{"compound": "GaAlSe₂", "space_group": "P6̄m2", "system": "(0001) in-plane biaxial strain of -3%", "method": "r2SCAN+D3(BJ)", "volume [Å³ per atom]": 24}
{"compound": "Eu2ZnH6", "space_group": "P-3m1", "method": "r2SCAN meta-GGA", "density of states within about 0.2 eV of the Fermi level [states/eV per atom]": 0.040, "spin polarisation near the Fermi level [%]": 78.92, "largest spin moment on one atom [μB]": 6.550}
{"compound": "cadmium silicon arsenide", "space_group": "Ama2", "method": "r2SCAN meta-GGA", "volume [Å³ per atom]": 24}
{"compound": "PdCo₂Sn₄", "space_group": "C2/m", "system": "(100) in-plane biaxial strain of +0.8%", "method": "HISS", "density of states within about 0.2 eV of the Fermi level [states/eV per atom]": 0.339, "energy relative to the unstrained cell [meV/atom]": 1.565, "mean in-plane stress, positive in tension [GPa]": 1.772}
{"compound": "Pt₃CuAl₂", "space_group": "P3m1", "method": "MACE-MPA-0 (machine-learned potential)", "lowest optical phonon at the zone centre (negative if imaginary) [cm⁻¹]": 40.68}
{"compound": "TiPd₂In", "space_group": "P4/mmm", "method": "HSE06 hybrid DFT", "energy of formation [eV per atom]": -0.7}
{"compound": "Rh2B3", "space_group": "P63/mmc", "method": "MS-B86bl", "energy of formation [eV per atom]": -0.1}
{"compound": "Rb₅AgO₂Se", "space_group": "P4/mmm", "system": "at the lattice parameters of Rb₅AgO₂Te", "method": "AM05", "theoretical band gap [eV]": 1.3}
{"compound": "CsRbF₄", "space_group": "C2/m", "method": "HSE06 hybrid DFT", "theoretical band gap [eV]": 0.7}
{"compound": "ZrGeO4", "space_group": "P4/nbm", "system": "-1% biaxial strain in the (001) plane", "method": "r2SCAN meta-GGA", "energy relative to the unstrained cell [meV/atom]": 2.989, "mean in-plane stress, positive in tension [GPa]": -4.695}
{"compound": "CuSn₆Sb₂", "space_group": "P6̄2m", "method": "PET-OMat-S (machine-learned potential)", "remark": "without LO-TO splitting", "top optical phonon [cm⁻¹]": 142}
{"compound": "HfV₃Ga₂C₂", "space_group": "P3m1", "method": "PET-OMAD-S (machine-learned potential)", "energy of formation [eV per atom]": -0.6}
{"compound": "Na₂MnF₆", "space_group": "P3̄1m", "method": "SOGGA11-X", "net moment [μB per atom]": 0.3}
{"compound": "Zn₃HfRh₈", "space_group": "P3m1", "method": "DFT-LDA", "theoretical band gap [eV]": 0.0}
{"compound": "Ba₂CoAuN", "space_group": "P4/mmm", "system": "(001) in-plane biaxial strain of -1%", "method": "r2SCAN meta-GGA", "density of states within about 0.2 eV of the Fermi level [states/eV per atom]": 0.438, "mean in-plane stress, positive in tension [GPa]": -1.435}
{"compound": "CsO₂Cl", "space_group": "Cmcm", "system": "(100) plane strained biaxially by +3%, remaining dimensions unchanged", "method": "DFT (PBEsol)", "hole mass (harmonic mean over directions) [m_e]": 2.172, "energy relative to the unstrained cell [meV/atom]": 3.009, "mean in-plane stress, positive in tension [GPa]": 0.827}
{"compound": "Fe₂Rh₈Zn₂SnPb₃", "space_group": "I4/mmm", "system": "+0.8% [001] uniaxial strain", "method": "HSE12s", "theoretical band gap [eV]": 0.0}
{"compound": "aluminum niobate", "space_group": "Cmcm", "method": "SCAN", "theoretical smallest direct gap [eV]": 4.037}
{"compound": "PuAl₃", "space_group": "Pm3̄m", "system": "(001) in-plane biaxial strain of +3%", "method": "HSE06 hybrid DFT", "net moment [μB per atom]": 0.0}
{"compound": "YFe₂CoC", "space_group": "P4/mmm", "method": "DFT (PBEsol)", "remark": "doubtful: two programs disagree under PBEsol", "density of states within about 0.2 eV of the Fermi level [states/eV per atom]": 0.999}
{"compound": "c-hafnium(IV) nitride", "system": "-2.4% [111] uniaxial strain", "method": "vdW-DF-cx", "theoretical smallest direct gap [eV]": 0.920, "measured": "unstrained Hf3N4 (cubic (c-Hf3N4), I-43d): band gap = 1.8 eV"}
{"compound": "FeRhPdGa", "space_group": "F4̄3m", "method": "OFR2", "net moment [μB per atom]": 0.9}
{"compound": "TiFeIrZn", "space_group": "F4̄3m", "system": "↑↑ spin arrangement", "method": "MGGAC", "density of states within about 0.4 eV of the Fermi level [states/eV per atom]": 0.840, "spin polarisation near the Fermi level [%]": -52.07, "largest spin moment on one atom [μB]": 2.217}
{"compound": "CdBi₂O₄", "space_group": "C2/m", "method": "DFT (PBEsol)", "energy of formation [eV per atom]": -1.1}